Calculated properties

Formula & Case & Method & Remark & Result \\
\hline
full-Heusler Fe$_{2}$CrSi (110) & top layer Fe$_{2}$CrSi, then Fe$_{2}$CrSi & r2SCAN & - & local magnetic moment of the topmost Cr atoms 2.68 Bohr magnetons \\
silicon nitride & interstitial Br diffusion, β-phase, q = -1 & RPA+ on r2SCAN's orbitals & In this method r2SCAN's two structures are level within 0.03 eV, so they probably aren't its own minimum and saddle, and its own barrier may be higher; this method missed its lab check & E$_{m}$ along [0 0 1] 0.01 eV \\